We ran r2SCAN+rVV10 on Be-Zr codoped zincblende AlN with 4.17% and 4.17% of the cations replaced, respectively (stress-free, one quasi-random Al44Be2Zr2N48 cell) and found that its average Bader charge of Al is 2.49 e, its average Bader charge of Zr is 2.27 e, its average Bader charge of Be is 1.73 e and its average Bader charge of N is -2.45 e.
We ran r2SCAN+rVV10 on rock-salt AlN co-doped with 4.17 at.% Li and 4.17 at.% P (cation basis) (stress-free, one quasi-random Al44Li2P2N48 cell) and found that its average Bader charge of Al is 2.54 e, its average Bader charge of P is 3.11 e, its average Bader charge of Li is 0.88 e and its average Bader charge of N is -2.50 e.
When AlN:Sr,Zr (12.5 and 12.5 cat%, respectively), layered hexagonal structure with the layers fixed flat (stress-free, one quasi-random Al36Sr6Zr6N48 cell) is calculated with r2SCAN+rVV10, the average Bader charge of Al is 2.50 e, the average Bader charge of Zr is 2.31 e, the average Bader charge of Sr is 1.40 e and the average Bader charge of N is -2.34 e.
We ran r2SCAN+rVV10 on rock salt Al0.67Sc0.33N with As on 8.33% of the anion sites (stress-free, one quasi-random Al32Sc16N44As4 cell) and found that its average Bader charge of Al is 2.49 e, its average Bader charge of Sc is 1.88 e, its average Bader charge of As is -2.05 e and its average Bader charge of N is -2.31 e.
We ran r2SCAN+rVV10 on polar orthorhombic (Pca21) ZrO2 with Al on 12.5% of the cation sites and compensating vacancies on 3.12% of the O sites (clamped to the polar phase's (111) plane at 0% biaxial strain, in its own lowest orientation, one quasi-random Zr28Al4O62 cell) (remark: the best-oriented polar phase is strongly distorted) and found that its average Bader charge of Al is 2.59 e, its average Bader charge of Zr is 2.68 e and its average Bader charge of O is -1.38 e.
When rock salt AlN with Mg on 6.25% of the cation sites and W on 2.08% of the cation sites (stress-free, one quasi-random Al44Mg3WN48 cell) is calculated with r2SCAN+rVV10, the average Bader charge of Al is 2.54 e, the average Bader charge of Mg is 1.72 e, the average Bader charge of W is 2.67 e and the average Bader charge of N is -2.49 e.
When rock-salt AlN co-doped with 12.5 at.% Be and 12.5 at.% Hf (cation basis) (stress-free, one quasi-random Al36Be6Hf6N48 cell) is calculated with r2SCAN+rVV10, the average Bader charge of Al is 2.54 e, the average Bader charge of Hf is 2.41 e, the average Bader charge of Be is 1.74 e and the average Bader charge of N is -2.42 e.
When rock salt Al0.67Sc0.33N with Zn on 4.17% of the cation sites and Hf on 4.17% of the cation sites (stress-free, one quasi-random Al28Sc16Hf2Zn2N48 cell) is calculated with r2SCAN+rVV10, the average Bader charge of Al is 2.52 e, the average Bader charge of Sc is 1.89 e, the average Bader charge of Zn is 1.14 e, the average Bader charge of Hf is 2.41 e and the average Bader charge of N is -2.25 e.
When AlN:Zn,Ti (16.7 and 16.7 cat%, respectively), layered hexagonal structure with the layers fixed flat (clamped to the wurtzite phase's (0001) plane at -1% biaxial strain, one quasi-random Al32Zn8Ti8N48 cell) is calculated with r2SCAN+rVV10, the average Bader charge of Al is 2.52 e, the average Bader charge of Zn is 1.13 e, the average Bader charge of Ti is 2.03 e and the average Bader charge of N is -2.21 e.
We ran r2SCAN+rVV10 on aluminum-doped Hf₀.₅Zr₀.₅O₂ in the polar Pca2_1 phase, Al on 12.5% of cation sites with compensating V_O on 3.12% of O sites (clamped to the polar phase's (001) plane at -2% biaxial strain, in its own lowest orientation, one quasi-random Hf14Zr14Al4O62 cell) and found that its average Bader charge of Al is 2.59 e, its average Bader charge of Hf is 2.72 e, its average Bader charge of Zr is 2.68 e and its average Bader charge of O is -1.39 e.
When rock salt Al0.75Sc0.25N with P on 4.17% of the anion sites (stress-free, one quasi-random Al36Sc12P2N46 cell) is calculated with r2SCAN+rVV10, the average Bader charge of Al is 2.52 e, the average Bader charge of Sc is 1.90 e, the average Bader charge of N is -2.36 e and the average Bader charge of P is -2.38 e.
We ran r2SCAN+rVV10 on layered hexagonal (held flat) AlN with In on 8.33% of the cation sites and Gd on 8.33% of the cation sites (stress-free, one quasi-random Al40In4Gd4N48 cell) and found that its average Bader charge of Al is 2.51 e, its average Bader charge of In is 1.64 e, its average Bader charge of Gd is 1.86 e and its average Bader charge of N is -2.38 e.
When zinc blende AlN with B on 4.17% of the cation sites and La on 4.17% of the cation sites (stress-free, one quasi-random Al44B2La2N48 cell) is calculated with r2SCAN+rVV10, the average Bader charge of Al is 2.49 e, the average Bader charge of La is 1.78 e, the average Bader charge of B is 2.14 e and the average Bader charge of N is -2.44 e.
When wurtzite-type AlN with beryllium substituted on 16.7% and tin on 16.7% of the cation sites (stress-free, one quasi-random Al32Be8Sn8N48 cell) is calculated with r2SCAN+rVV10, the average Bader charge of Al is 2.50 e and the average Bader charge of Sn is 2.04 e.